DFT results

We ran GGA-PBEsol on GaAlAs2 [P3m1] and found that its density is 4.486 g/cm³, its mean distance to the nearest neighbour is 2.454 Å, its lattice constant a is 4.000 Å, its lattice constant c is 19.76 Å and its mean distance from the As site to its 4 nearest neighbours is 2.456 Å.
When orthorhombic ordered K0.5Li0.5AuS [Amm2, no. 38] ((001) plane strained biaxially by +0.8%) is calculated with GGA-PBE, the lattice constant b is 5.918 Å, the lattice constant c is 8.390 Å, the density is 5.201 g/cm³, the mean distance to the nearest neighbour is 2.515 Å, the shortest distance from K to its first shell of neighbours is 3.070 Å and the longest distance from K to its first shell of neighbours is 3.699 Å.
We ran r²SCAN on Cs2KCoF5 [P4/mbm] and found that its largest spin moment on one atom is 2.710 μB.
We ran EAM (force field) on orthorhombic Fe8Co5Pd3 [Cmm2, no. 35] ((001) plane strained biaxially by +1.5%) (remark: doubtful: it relaxed to a cell whose proportions differ from the given one's by over 8%) and found that its energy relative to the unstrained cell is 5.097 meV/atom and its mean in-plane stress, positive in tension is 4.354 GPa.
When trigonal ordered Sn0.25Si0.75O2 [P3, no. 143] (pressure: 1.5 GPa) is calculated with GLLB-SC, the calculated band gap is 6.74 eV.
We ran SevenNet-l3i5 (machine-learned potential) on triclinic ordered Mg2HfSi0.5Ge0.5N4 [P1, no. 1] and found that its volume is 13.0 Å³ per atom.
We ran GGA-PBEsol on cubic NbW [Pm-3m, no. 221] and found that its energy of formation is -0.05 eV per atom.
We ran PBE+SOC on rhombohedral Nb4VC5 [R-3m, no. 166] (pressure: 6 GPa) and found that its density of states within about 0.2 eV of the Fermi level is 0.416 states/eV per atom.